Simulation summary

We ran r2SCAN+U on Bi$_{2}$MgNiO$_{6}$ (P2$_{1}$/c, monoclinic) and found that its d$_{NN}$(Ni–O) is 2.05 angstrom, its d$_{NN}$(Mg–O) is 2.07 angstrom and its d$_{NN}$(Bi–O) is 2.16 angstrom.